First-principles data

compound & space group & theory & remark & ratio of the best direction's lattice thermal conductivity to the worst's at 300 K by the Boltzmann equation in r2SCAN+U & lattice thermal conductivity in its worst direction at 300 K by the Boltzmann equation in r2SCAN+U [W/(m K)] & mean lattice thermal conductivity in r2SCAN+U at 300 K [W/(m K)] \\
\hline
Mg3VO4 & P2/c & Boltzmann equation in r2SCAN+U & without scattering by spins & 1.34 & 19.62 & 23.2 \\